[r2SCAN meta-GGA] Ti-for-Si substitution in the Mo(110)/a-SiO₂/Mo(110) stack (excess O: 1.8 nm⁻²), 2.5 Å from the electrode's outer plane at interface 1, at a site bonded to 4 O, 8.9×10¹³ per cm² (remark: one site in one model; includes another atom's leaving its site): number of electrons the electrode gains from the defect, from Bader analysis = -0.49, minimum bond length at the Ti atom (Ti–O bond) = 1.87 Å, q_B(Ti), the net Bader charge = 1.76 e